Simulation summary

r2SCAN+rVV10 shifted to the HSE06 gap predicts that RbAgPuBr6 (space group P-31c) has a refractive index at 589 nm (across c) of 1.76 and a refractive index at 589 nm (along c) of 1.86.
r2SCAN shifted to the HSE06 gap predicts that Ca6Cu3N5 (space group P42mc) has a refractive index at 589 nm (across c) of 2.91 and a refractive index at 589 nm (along c) of 2.93.
r2SCAN+rVV10 shifted to the HSE06 gap gives Ra2CeS4 (space group Pbam) a refractive index at 589 nm (along a) of 2.46, a refractive index at 589 nm (along b) of 2.53 and a refractive index at 589 nm (along c) of 2.63.
r2SCAN shifted to the HSE06 gap gives BiCo2Ti2Sb (space group Pm) a refractive index at 589 nm (along c) of 8.09, a refractive index at 589 nm (perpendicular to the bc plane) of 8.13 and a refractive index at 589 nm (along b) of 8.21.
r2SCAN shifted to the HSE06 gap gives CuNaKF6 (space group P312) a refractive index at 589 nm (across c) of 1.88 and a refractive index at 589 nm (along c) of 1.93.
r2SCAN shifted to the HSE06 gap with spin–orbit coupling gives CdBiS2Br (space group C2/m) a refractive index at 589 nm (at 38° from c) of 2.89, a refractive index at 589 nm (at 39° from a) of 3.27 and a refractive index at 589 nm (along b) of 3.44.
r2SCAN+rVV10 shifted to the HSE06 gap gives C4H10BrNO (space group P21/c) a refractive index at 589 nm (at 7° from c) of 1.65, a refractive index at 589 nm (along b) of 1.66 and a refractive index at 589 nm (nearly perpendicular to the bc plane) of 1.68.
r2SCAN+rVV10 shifted to the HSE06 gap gives AuNaBr4 (space group P21/c) a refractive index at 589 nm (along b) of 2.34, a refractive index at 589 nm (at 25° from a) of 2.75 and a refractive index at 589 nm (at 53° from c) of 2.90.